Calculated properties

SG4 predicts that a neutral C interstitial in SrIn6Ga2 in P4/mmm (36-atom cell) has a mean density of states in a window of roughly ±0.4 eV centred on EF of 0.419 states/eV per atom.